Simulation summary

clean NiSi(010) (Pnma setting, b the shortest axis), C atom (in CH3; bonded to 3 H, and to Si of the surface) of reacted AlMeCl2 (split into AlCl2 (on Ni and Si) and CH3 (on Si)), adsorption density 0.89 nm⁻² / RPBE ΔSCF on r2SCAN+rVV10 geometries (remark: its lab check passed, but had no case like this; the thin slab distorts; the surface is metastable, as it has a lower form; other products may be lower) / binding energy Eb of the carbon 1s level with respect to the Fermi energy after calibration to one experimental line: 283.27 eV